{"compound": "BiYO3", "space_group": "R3c, rhombohedral", "method": "r2SCAN+rVV10", "ΔEf [eV/atom]": -2.6}
{"compound": "Sn4FeMn", "space_group": "I422, tetragonal", "method": "r2SCAN meta-GGA", "D_calc [g cm⁻³]": 8.10, "decomposition energy (negative if stable) [meV/atom]": 88, "atomisation energy per atom [eV/atom]": 3.42, "total density of states (TDOS) at EF [per eV per atom]": 0.46}
{"compound": "Ba4P2O", "space_group": "I4/mmm, tetragonal", "method": "AFQMC on cohesion (against r2SCAN+rVV10)", "cohesive energy correction ΔE_coh from AFQMC [eV/atom]": -0.31}
{"compound": "In3Ru", "space_group": "P4_2/mnm, tetragonal", "method": "HSE06 hybrid DFT", "calculated E_gap [eV]": 0.6}
{"compound": "Li2BaGa2Ge2", "space_group": "R-3m", "method": "the RPA on the bulk modulus (on r2SCAN's orbitals)", "B_RPA [GPa]": 49.8}
{"compound": "VGaMgO4", "space_group": "Imma, orthorhombic", "method": "r2SCAN+U", "V/N [A^3/atom]": 11}
{"compound": "Al2CS", "space_group": "I-42d", "system": "compare: mixture", "method": "RPBE against the same mixture relaxed again", "RPBE energy relative to the mixture of competing phases [meV/atom]": -17}
{"compound": "Zn3Hf2", "space_group": "Cmcm, orthorhombic", "system": "(170) facet", "method": "r2SCAN meta-GGA", "surface formation energy [J m⁻²]": 1.7}
{"compound": "GdGaSn2", "space_group": "Cmcm", "method": "r2SCAN meta-GGA", "bulk modulus [GPa]": 60}
{"compound": "Co3NiCa4Si8O24", "space_group": "P1, triclinic", "method": "r2SCAN meta-GGA", "total magnetic moment per atom [μB per atom]": 0.0}
{"compound": "chalcophanite (ZnMn3O7·3H2O)", "method": "r2SCAN+U+rVV10", "shear modulus G [GPa]": 47, "Young's modulus of elasticity [GPa]": 121}
{"compound": "K2SiN2", "space_group": "Ibam, orthorhombic", "method": "r2SCAN meta-GGA", "V/N [A^3/atom]": 16}